## rock-salt NaF(001) surface, thickness t = 7.0 Å
HSE06@PBE results
calculated band gap: 7.61 eV
measured: bulk NaF (NaCl structure, Fm-3m): band gap 11.6 eV